V2W2Re in I4/mmm, No. 139 by r2SCAN -> volume 14.5 A^3/atom